With DFT (PBEsol), we obtain for WRu8 (I4/mmm) an E_f of 0.09 eV per atom.

Calculations on W3Au (Pm-3n) (+1.6% uniaxial strain along [111], other dimensions held) with AM05 yield a calculated band gap Eg of 0.00 eV.

With r2SCAN+SOC, we obtain for InAl2N2Sb (Cm) a calculated band gap Eg of 0.00 eV.

Calculations on Mo5Cu2 (C2/m) with r2SCAN meta-GGA yield an average DOS within approximately ±0.2 eV of the Fermi level of 0.655 states/eV per atom.